Calculated properties

At the ωB97M-V/SMD//B3LYP-D4 level, the aqueous cleavage of the Si-N bond of Si(OSiH3)2(NH2)-NHSiH3 (a cluster model of silicon oxynitride) by HF with H3PO4 (3 further explicit waters, etchant at 1 mol/L, its parts already together, associative path) (remark: this method missed its lab check; in ωB97M-V/SMD it lies below a neighboring minimum, so is no barrier from that side) shows a Gibbs energy of the sixth transition state relative to the separated reactants (H transfer, 25 °C) of -44.6 kJ/mol.